Task: estimate the PBE0-D3(BJ) result for gaseous ZnCl(NEtMe).
Answer: d(Zn-Cl), centre to ligand 2.075 Å, d(Zn-N), centre to ligand 1.793 Å, intrinsic atomic orbital partial charge on the central zinc 1.33 e and Bader charge of the central Zn atom 1.08 e

Q: What does optB88-vdW//r2SCAN+rVV10 give for the reaction [C4H9S]* + Ti(NMe2)4 → NMe2* + [C4H9S]Ti(NMe2)3 (Ti(NMe2)4 = tetrakis(dimethylamido)titanium) at a full inhibitor layer of butanethiol (bound by BuSH → C4H9S* + ½ H2; 5.7 per nm²) on clean ruthenium (0001) surface (surface cell area 1.57 nm²) (remark: not checked against measurements; a structure isn't fully relaxed; a surface atom is drawn up, over an unknown barrier; an inhibitor lifts off the surface, over an unknown barrier; from a constrained structure, not a true saddle; its electronic state is in doubt)?
A: The saddle-point energy relative to the isolated reactants is 5.91 eV and the E_TS − E_IS, with the adsorbed state as initial state (IS) is 6.72 eV.

Q: What does rev-vdW-DF2 give for the reaction H2* + Cl* → HCl* + H* on Mo(110) precovered with 5.3 Cl per nm² (1.12 nm² cell) (remark: not checked against measurements; the layer rearranges into a higher form than its reference, and a lower one may exist; an adsorbed state may be short-lived)?
A: The ΔE of reaction with adsorbates at infinite separation is 0.88 eV.

Task: estimate the DFT (r2SCAN) result for an adsorbed Ta atom on the Si termination of C40 TaSi2(10-10) (most stable of the surface-atom displacements tried in the original surface cell) (remark: not checked against measurements; its lowest form is Ta on Si's site plus Si adatom; a lower path may exist; uses lower magnetic states in which it wasn't relaxed; this form of the face wouldn't be stable in equilibrium).
Answer: Vineyard attempt frequency across [010] 6.0 THz and unstable-mode frequency at the saddle point, across [010] (magnitude) 1.6 THz

Q: What does PBE0-D3(BJ)/SMD//B3LYP-D4 give for the aqueous cleavage of the Ge-O bond of Ge(OH)3-OSiH3 (a cluster model of SiGe's oxide) by two HF (reactants plus 3 explicit H2O, preformed etchant complex conc. 1 M, associative mechanism, alt. to lowest path found) (remark: this method missed its lab check)?
A: The overall free-energy barrier ΔG‡ (25 °C, largest climb from the reactants or any earlier minimum) is 43.2 kJ/mol.

Task: estimate the ωB97M-V/C-PCM//B3LYP-D4 result for the SiF3-NHSiH3 + H3O⁺ acid hydrolysis reaction in water (Si–N cleavage, silicon nitride cluster model) (extra explicit waters: 3, etchant: 1 M, mechanism: associative) (remark: this method missed its lab check; probably too high, as the hydronium must stay beside the bond; ωB97M-V's Si-N barriers are far below those from measured etch rates).
Answer: overall free-energy barrier ΔG‡ (25 °C, largest climb from the reactants or any earlier minimum) 72.3 kJ/mol and log₁₀(k_TST/s⁻¹) per bond (25 °C, [etchant] = 1 M) 0.1

Q: What does ωB97X-D3(BJ) give for gaseous Mo(OOH)F5?
A: The permanent dipole moment is 1.56 D.

Q: What does CCSD(T)//ωB97X-D3(BJ) give for H-atom loss on electron ionization of gaseous BH2(OH) (products: BH(OH)⁺ + H + 2 e⁻) (remark: not checked against measurements)?
A: The minimum energy thermochemically required for the reaction at 0 K is 11.38 eV.

Q: What does r2SCAN + T-matrix and Boltzmann transport give for Fe_Ga in GaN (isotropic average, defect density 1e20 cm-3, +1 charge state, 4 unpaired spins, electron-phonon scattering not included) (remark: this method missed its lab check on dopants that give free carriers; the defect's scattering is probably a little low; leaves out scattering by the defect's spin or reorientation; sensitive to a small gap between the defect's levels)?
A: The reduction in lattice thermal conductivity at room temperature is 44 % and the increase in inverse thermal conductivity at room temperature is 3.3 m K/kW.

Q: What does HSE06-D3(BJ)//r2SCAN+rVV10 give for the reaction O-H* + HfCp2Cl2 → O-Hf(C5H5)2Cl* + HCl (HfCp2Cl2 = dichlorobis(cyclopentadienyl)hafnium) at a full inhibitor layer of (dimethylamino)trimethylsilane (bound by SiMe3(NMe2) + H* → SiC3H9* + C2H7N; 2.8 per nm²), less one molecule per cell, on amorphous SiO2 with 4.1 OH per nm² (1.45 nm² cell) (remark: not checked against measurements; one patch of a glass that a learned potential made; the slab has a lower form)?
A: The saddle-point energy relative to the isolated reactants is 0.68 eV, the E_TS − E_IS, with the adsorbed state as initial state (IS) is 1.63 eV, the transition-state destabilization by the inhibitor (positive if raised), inhibited minus uninhibited surface at their respective best sites is 1.14 eV, the adsorbed-product state energy with respect to the isolated reactants is 0.60 eV and the reaction energy between isolated reactants and isolated products is 0.95 eV.

Q: What does transition-state theory on rev-vdW-DF2//r2SCAN+rVV10 give for the reaction Ru(EtCp)2 → C14H17Ru* + H* (by C-H scission; Ru(EtCp)2 = bis(ethylcyclopentadienyl)ruthenium) at a full inhibitor layer of benzenethiol (bound by PhSH → C6H5S* + ½ H2; 5.4 per nm²), less one molecule per cell, on bare Cu(111) (1.48 nm² cell, gas at 10 Pa) (remark: not checked against measurements; an unconfirmed saddle; assumes that the H is carried off; the inhibitors move aside, over an unknown barrier; with estimated vibrations)?
A: The log10 of the net rate per site in s⁻¹ at 150 °C, for this reaction in the absence of competing ones is -28.1, the log10 of the net rate per site in s⁻¹ at 250 °C, for this reaction in the absence of competing ones is -22.8 and the log10 of the net rate per site in s⁻¹ at 350 °C, for this reaction in the absence of competing ones is -19.2.

Task: estimate the r2SCAN on r2SCAN+rVV10 geometries result for a free-standing (010) slab of monoclinic (P21/c) HfO2 with 6 cation layers (1 HCl(ads) per side per cell, cell area 26 Å²) (remark: not checked against measurements).
Answer: surface energy per unit area (mean of both faces, relative to the crystal and free HCl at 0 K) 0.86 J/m2, energy above the monoclinic bulk (space group P21/c), with HCl referenced to the free molecule at 0 K 235.5 meV per cation and energy of adsorption on the initially bare film, per HCl (negative when energetically favoured) -1.158 eV

Q: What does harmonic transition-state theory on optB88-vdW//rev-vdW-DF2 give for the dissociation of SiH2I2* into SiH2I* and I* on the Si-terminated TiSi(210) surface (lattice parameters b < c < a) (remark: the same calculation in rev-vdW-DF2 missed its lab check on barriers; it probably has a faster way to split; no saddle, as the path falls straight to the products)?
A: The log10 of the rate constant of the forward reaction in s⁻¹ at 200 °C is 13.0, the log10 of the rate constant of the forward reaction in s⁻¹ at 300 °C is 12.9, the log10 of the rate constant of the forward reaction in s⁻¹ at 400 °C is 12.9, the log₁₀(k_−1/s⁻¹), reverse step, per site with θ = 1 for each reacting adsorbate, T = 300 °C is 9.6 and the log10 of the reaction probability per incident gas molecule at 300 °C is 0.0.

Q: What does hybrid DFT (HSE06) give for Si_O in α-Al2O3 (R-3c) (remark: an unsure finite-size correction; the host's gap may be too narrow)?
A: The transition level (6+/4+) above E_v is 1.66 eV and the transition level (6+/4+) below E_c is 6.45 eV.

Q: What does r2SCAN+rVV10 with HSE06 band edges give for Co_B in h-BN (P63/mmc) (at the chemical-potential limit giving the lowest formation energy, Δμ(Co) = 0 eV, Δμ(B) = -1.77 eV (elemental references)) (remark: not converged with the cell's size; an unsure finite-size correction; not checked against measurements)?
A: The formation energy at the VBM for charge state +2 is 3.56 eV.

Task: estimate the ωB97M-V//ωB97X-D3(BJ) result for gaseous Co(CO) (name: carbonylcobalt) (remark: spin-contaminated).
Answer: Co 4s character of the excess-electron orbital in the relaxed anion 54 %, C 2s character of the excess-electron orbital in the relaxed anion 10 %, Co 3d character of the excess-electron orbital in the relaxed anion 6 %, contribution from outside the free atoms' occupied shells to the extra electron's orbital in the optimised anion 31 % and rms radius of the anion orbital holding the extra electron after geometry relaxation 2.2 Å

Task: estimate the r2SCAN+rVV10 result for ZnO (wurtzite, P6_3mc) ((0001) film, +2% biaxial strain, single-domain) (remark: not checked against measurements).
Answer: elastic constant C11 206 GPa, elastic constant C12 124 GPa, elastic constant C13 110 GPa, elastic constant C33 181 GPa and elastic constant C44 41 GPa

Task: estimate the HSE06 on r2SCAN geometries result for an O atom (bonded to 2 In, 1 Ga and 1 Zn; 3.17 Å from the defect) at an O vacancy holding one H (charge -1; as H on metal; the missing O was bonded to 1 In, 1 Ga and 2 Zn; nearest metals In at 1.8 Å, Zn at 2.0 Å, Zn at 2.3 Å, Ga at 2.7 Å and Ga at 3.5 Å) in non-crystalline In–Ga–Zn oxide with [In]:[Ga]:[Zn] = 2:1:1 (remark: such values missed their lab check; a learned potential made the glass; it may ionize in a larger cell; metals trap two of the electrons, and in HSE06 such forms are almost never as stable as charge +1).
Answer: ¹⁷O quadrupole coupling constant (C_Q) -1.67 MHz

Q: What does r2SCAN+rVV10 give for the reaction HF(g) → F(surface) + 1/2 H2(g) on TiN(111), with a full layer of O in the places of the next N, after adsorbing 12.9 F per nm² (0.93 nm² supercell) (remark: not checked against measurements; a rebuilt layer, which a real surface needn't reach)?
A: The ΔE_r averaged over coverage from 0 to this value is -0.88 eV.

Task: estimate the ωB97M-V without VV10//ωB97X-D3(BJ) result for gaseous Co(EtCp) (name: (ethylcyclopentadienyl)cobalt).
Answer: total dipole moment 2.60 D

Q: What does hybrid DFT (HSE06) give for interstitial H in amorphous Ga-Zn-O with an Ga/Zn atomic ratio of 1/5 (150-atom supercell, sample 6) (remark: a learned potential made the glass; not checked against measurements; the RPA puts such levels lower in energy; corrected for the glass's own relaxation)?
A: The level depth E_C − ε(+1/-1) with each charge at its own most stable site (charge -1 limited to the hydride form) is -0.81 eV and the (+1/-1) charge transition level below the conduction band minimum, between the most stable site of each charge state is -0.71 eV.

Q: What does DFT (r2SCAN) give for an In atom (bonded to 6 O at 2.11 to 2.30 Å) (the lower in coupling of 2 such) in amorphous In-Ga-Zn oxide (In:Ga:Zn = 10:1:1) (defect-free, quenched sample 3) (remark: such values missed their lab check, which had only other elements; a learned potential made the glass)?
A: The quadrupole coupling constant C_Q of ¹¹⁵In is 112 MHz and the η_Q is 0.04.

Q: What does RPBE//rev-vdW-DF2 give for the reaction Ti(N(CH3)2)4* + H* → Ti(N(CH3)2)3* + HN(CH3)2* on Si-terminated C49-TiSi2(021) (axes a < c < b) (remark: this method puts whole depositions too far uphill)?
A: The ΔE of reaction with adsorbates at infinite separation is -0.97 eV.

Task: estimate the r2SCAN with HSE06 band edges result for Ni_Zr in m-ZrO2 (at the chemical-potential limit giving the lowest formation energy, Δμ(Ni) = -1.31 eV, Δμ(Zr) = -9.04 eV (elemental references)) (remark: not checked against measurements).
Answer: defect formation energy at mid-gap 1.05 eV